BGaInP<sub>3</sub> (space group Cm) by MACE-MPA-0 (machine-learned potential) → lowest q = 0 optical phonon frequency ν<sub>opt</sub> (minus sign if imaginary) 42.26 1/cm
AgIn<sub>2</sub>Sr (space group P4/mmm), -1.5% uniaxial strain along [100] by PET-OMat-S (machine-learned potential) → lowest q = 0 optical phonon frequency ν<sub>opt</sub> (minus sign if imaginary) 65.21 1/cm
w-InN, +1.5% biaxial strain in the (0001) plane, other dimensions held by PET-OMAD-S (machine-learned potential) → lowest q = 0 optical phonon frequency ν<sub>opt</sub> (minus sign if imaginary) 81.73 1/cm
8H-SZn, +4.5% uniaxial strain along [0001] by DFT (PBE) → lowest q = 0 optical phonon frequency ν<sub>opt</sub> (minus sign if imaginary) 32.98 1/cm, relative permittivity ε<sub>r</sub> (electronic contribution, averaged over directions) 5.999, static refractive index n(0) averaged over directions 2.449; vs lab value: unstrained SZn (F-43m): refractive index = 2.26 (infrared ATR material); unstrained SZn (phase not stated): electronic permittivity = 5.14 (298 K)